Computed values

compound  space group  system  method  remark  result
LaY3Pd4O10  Pm  -  r2SCAN  -  density 7.112 g/cm³; mean distance to the nearest neighbour 2.094 Å; lattice constant a 6.477 Å; lattice constant b 5.511 Å; lattice constant c 6.484 Å; β of the conventional cell 90.13 °
Ti2N  P-3m1  on the lattice of Hf2N  HSEsol  -  lowest optical phonon at the zone centre (negative if imaginary) 200.0 cm⁻¹
B2NP  P3m1  -1.5% biaxial strain in the (11-20) plane  WC  -  energy relative to the unstrained cell 7.655 meV/atom; mean in-plane stress, positive in tension -9.516 GPa
monoclinic Sn₄Sr₄As₃P  #8  -  r2SCAN  -  formation energy -0.7 eV per atom
orthorhombic Sn₂Al₂Se₃S  #42  under uniaxial strain of -1.5% in the [010] direction  PBEsol  -  lowest optical phonon at the zone centre (negative if imaginary) 50.82 cm⁻¹
trigonal RbCsTeF₆  #143  +1% (0001) biaxial strain, out-of-plane dimension fixed  SevenNet-l3i5 (machine-learned potential)  -  energy relative to the unstrained cell 0.593 meV/atom; mean in-plane stress, positive in tension 0.456 GPa
tetragonal InAg₂BS₄  #82  -  HSE06  -  calculated smallest direct gap 2.387 eV
cubic Sc-Pd-Sn compound ScPdSn  #216  -  HSE06  -  formation energy -1.0 eV per atom
HfPd6In  P4/mmm  -  AM05  -  volume 15 Å³ per atom
hexagonal Sc₂PBi  #194  pressurized to 1.5 GPa  HSE06  without LO-TO splitting  highest zone-center phonon 299 cm⁻¹
chalcopyrite ZnGeSb₂  -  -  HSE06  -  calculated smallest direct gap 0.489 eV; hole mass (harmonic mean over directions) 0.071 m_e
tetragonal Y-Ag-Cu compound YAgCu  #107  -  PET-OMAD-S (machine-learned potential)  -  shear modulus (Hill average) 31.41 GPa; Young's modulus (Hill average) 84.06 GPa; elastic constant C11 105.5 GPa; elastic constant C12 70.77 GPa; elastic constant C13 75.28 GPa; elastic constant C33 131.6 GPa
monoclinic Re₂W₂TeSSe₆  #6  -  HSE06  doubtful: it includes the strain energy of another functional's geometry  energy of mixing from WReSSe3 and WReTeSe3 in the Pmn21 structure 2.619 meV/atom
orthorhombic LuMgNO  #51  -  PBEsol  -  hole mass (harmonic mean over directions) 0.451 m_e; shear modulus (Hill average) 55.70 GPa; Young's modulus (Hill average) 146.4 GPa; Poisson's ratio (Hill average) 0.314; longitudinal speed of sound in a polycrystal 5.395 km/s
monoclinic Zn₂Cd₃STe₄  #8  (010)-plane biaxial strain: -2.4%  PET-MAD-S 1.6 (machine-learned potential)  -  volume 29 Å³ per atom
Hf3NbC2N2  P-6m2  -  SevenNet-l3i5 (machine-learned potential)  without LO-TO splitting  highest zone-center phonon 683 cm⁻¹